trigonal C4Si3V in P3m1 by BLYP → electronic density of states near the Fermi level (within about 0.4 eV) 0.266 states/eV per atom, spin polarization ratio near the Fermi energy 13.62 %, largest atomic spin magnetic moment 0.525 Bohr magnetons
trigonal Li in P-3m1, gallium substitutional, substitution level 1/72 by PBEsol → electronic density of states near the Fermi level (within about 0.4 eV) 0.460 states/eV per atom